{"formula": "an O vacancy with added F near the interface of SiO2 on the polar faces of Al0.25Ga0.75N", "case": "1.0 Å into the amorphous SiO2 from interface 1, the metal face, (0001), of Al0.25Ga0.75N against SiO2", "xc": "DFT-HSE06", "remark": "one site in one model; includes a wider rearrangement of the stack; not checked against measurements", "binding energy of F referenced to interstitial F (4.1 Å into the amorphous SiO2), Fermi energy at the VBM of Al0.25Ga0.75N, positive = bound [eV]": 2.68, "binding energy of F relative to an interstitial F 4.1 Å into the amorphous SiO2, EF at the Al0.25Ga0.75N midgap (positive = bound) [eV]": 3.58}